Calculated properties

HSE12s+SOC run on Y3PtIn3Sn2, (10-10) film, about 13 Å thick (on the ordered crystal's own axes), with Ge for the outermost Sn finished: mean density of states in a window of roughly ±0.2 eV centred on EF = 0.287 states/eV per atom
DFT-HSE06 run on VMo₁₁(001) surface (Immm), slab thickness = 6.6 Å finished: mean density of states in a window of roughly ±0.2 eV centred on EF = 0.690 states/eV per atom